First-principles data

clean (111) surface of platinum, reaction C5H14NSi* → CH2* + C4H12NSi* at a full inhibitor layer of (dimethylamino)trimethylsilane (bound by SiMe3(NMe2) → SiC5H14N* + ½ H2; 1.8 per nm²), lateral cell area: 1.67 nm²
functional: transition-state theory on r²SCAN+rVV10
remark: this method missed its lab check on layers' densities and losses; with estimated vibrations
Arrhenius activation energy of the forward reaction (250 °C): 0.70 eV
log10 of the prefactor of the forward reaction in s⁻¹ (250 °C): 12.9
log10 of the rate constant of the forward reaction in s⁻¹ (250 °C): 6.2
log10 of the forward rate per site in s⁻¹, ignoring the reverse reaction (250 °C): 6.2

amorphous Si3N4 with 4.3 NH2 and 4.3 NH per nm², reaction C9H22NO3Si* → C9H20O3Si + NH2* at a full inhibitor layer of (3-aminopropyl)triethoxysilane (bound by APTES → SiC9H22NO3* + H*; 1.7 per nm²), 1.16 nm² cell
functional: transition-state theory on ωB97M-V//r²SCAN+rVV10
remark: r2SCAN+rVV10 missed its lab check on layers' densities and losses; its edge-sharing tetrahedra may be unusually reactive; one patch of a glass that a learned potential made; the slab has a lower form
Arrhenius activation energy of the forward reaction (250 °C): 2.89 eV
log10 of the rate constant of the forward reaction in s⁻¹ (250 °C): -15.4
log10 of the reverse rate constant in s⁻¹ (250 °C): -12.2
Arrhenius activation energy of desorption of the gaseous product (250 °C): 1.22 eV
log10 of the rate constant of desorption of the gaseous product in s⁻¹ (250 °C): 8.0

clean TiN(100) surface, reaction 2 C2H5S* → C4H10S* + S* at a full inhibitor layer of ethanethiol (bound by EtSH → C2H5S* + ½ H2; 5.0 per nm²), lateral cell area: 1.78 nm²
functional: transition-state theory on optB88-vdW//r²SCAN+rVV10
remark: r2SCAN+rVV10 missed its lab check on layers' densities and losses; with estimated vibrations
Arrhenius activation energy of the forward reaction (250 °C): 1.34 eV
log10 of the rate constant of the forward reaction in s⁻¹ (250 °C): 0.3
log10 of the forward rate per site in s⁻¹, ignoring the reverse reaction (250 °C): 0.3

clean (111) surface of copper, reaction C2H5S2* → C2H4S + SH* at a full inhibitor layer of 1,2-ethanedithiol (bound by ethanedithiol → C2H5S2* + ½ H2; 6.1 per nm²), lateral cell area: 1.48 nm²
functional: transition-state theory on optB88-vdW//r²SCAN+rVV10
remark: r2SCAN+rVV10 missed its lab check on layers' densities and losses; its electronic state is in doubt; with estimated vibrations
Arrhenius activation energy of the forward reaction (250 °C): 1.77 eV
log10 of the rate constant of the forward reaction in s⁻¹ (250 °C): -3.8
log10 of the reverse rate constant in s⁻¹ (250 °C): 4.7

aminated monoclinic HfO2(001), with 3.8 bridging NH2 and 3.8 bridging OH per nm², reaction C4H9S* + H* → BuSH at a full inhibitor layer of butanethiol (bound by BuSH + NH2* → C4H9S* + NH3; 3.8 per nm²), 1.06 nm² cell
functional: transition-state theory on ωB97M-V//r²SCAN+rVV10
remark: r2SCAN+rVV10 missed its lab check on layers' densities and losses; a lower path may exist; the slab has a lower form
Arrhenius activation energy of the forward reaction (250 °C): 1.17 eV
log10 of the rate constant of the forward reaction in s⁻¹ (250 °C): 2.4
log10 of the reverse rate constant in s⁻¹ (250 °C): 6.7

amorphous WO₃ with 4.1 OH/nm² (model of the native oxide on W), reaction C6H11O* + H* → C6H12O at a full inhibitor layer of 3-hexyne (bound by hexyne + H* → C6H11*; 2.7 per nm²), lateral cell area: 1.46 nm²
functional: transition-state theory on rev-vdW-DF2//r²SCAN+rVV10
remark: r2SCAN+rVV10 missed its lab check on layers' densities and losses; one patch of a glass that a learned potential made
Arrhenius activation energy of the forward reaction (250 °C): 1.62 eV
log10 of the rate constant of the forward reaction in s⁻¹ (250 °C): -3.0
log10 of the reverse rate constant in s⁻¹ (250 °C): 1.6
Arrhenius activation energy of desorption of the gaseous product (250 °C): 1.28 eV
log10 of the rate constant of desorption of the gaseous product in s⁻¹ (250 °C): 6.9

native oxide of Co metal (wurtzite CoO(0001) model, 5.7 bridging OH groups per nm²), reaction C4H12NOSi* + H* → C4H13NOSi at a full inhibitor layer of bis(dimethylamino)dimethylsilane (bound by SiMe2(NMe2)2 + H* → SiC4H12N* + C2H7N; 2.8 per nm²), lateral cell area: 1.40 nm²
functional: transition-state theory on HSE06-D3(BJ)//r²SCAN+rVV10
remark: r2SCAN+rVV10 missed its lab check on layers' densities and losses; the saddle may be that of another motion
Arrhenius activation energy of the forward reaction (250 °C): 2.14 eV
log10 of the rate constant of the forward reaction in s⁻¹ (250 °C): -6.8
log10 of the reverse rate constant in s⁻¹ (250 °C): 8.9

clean (110) surface of molybdenum, reaction C3H10NSi* → CH3* + C2H7NSi* at a full inhibitor layer of hexamethyldisilazane (bound by SiMe3(NHSiMe3) → SiC3H10N* + SiC3H9*; 1.3 per nm²), lateral cell area: 1.54 nm²
functional: transition-state theory on optB88-vdW//r²SCAN+rVV10
remark: r2SCAN+rVV10 missed its lab check on layers' densities and losses; with estimated vibrations
Arrhenius activation energy of the forward reaction (250 °C): 0.97 eV
log10 of the rate constant of the forward reaction in s⁻¹ (250 °C): 3.1
log10 of the forward rate per site in s⁻¹, ignoring the reverse reaction (250 °C): 3.1